According to HSE06 on r2SCAN geometries, a Ga atom (bonded to 4 O; 2.29 Å from the defect) at an O vacancy (charge +2; the missing O was bonded to 2 In and 1 Ga; nearest metals In at 2.2 Å, Ga at 2.3 Å, In at 2.4 Å, In at 3.3 Å and Ga at 3.6 Å) in low-density a-InGaZnO4 model with ρ = 5.53 g·cm⁻³ (remark: such values missed their lab check; a learned potential made the glass) has a quadrupole coupling C_Q of ⁷¹Ga of 24.8 MHz.